Calculated properties

- Ge impurity in Al<sub>39</sub>Ga<sub>9</sub>N<sub>48</sub>: r2SCAN (Freysoldt) depth of the (+/−) charge transition level 0.223 eV, U (correlation energy) -0.341 eV, optical ionization energy 1.85 eV